Q: What does r2SCAN+rVV10 give for a HgW2Se4(0001) slab [#164]?
A: The ionization energy is 4.71 eV.

Q: What does r2SCAN+U give for a CuAmO2(10-10) slab [#194]?
A: The ionization energy is 4.03 eV.

Task: estimate the r2SCAN+rVV10 result for the (100) surface of Li2TaNbO4 [Pmma].
Answer: ionization energy 2.03 eV

Task: estimate the DFT-r2SCAN result for a CaV4O11(100) slab [#12].
Answer: ionization energy 8.86 eV

Q: What does r2SCAN+rVV10 give for a CsKSb(0001) slab [#166]?
A: The ionization energy is 1.96 eV.

Q: What does r2SCAN+rVV10 give for a RhPS(100) slab [#198]?
A: The ionization energy is 5.29 eV.

Task: estimate the DFT-r2SCAN result for a Zn2GeSiAs4(110) slab [#17].
Answer: ionization energy 5.07 eV

Q: What does DFT-r2SCAN give for an InAlS3(11-20) slab [#169]?
A: The ionization energy is 6.45 eV.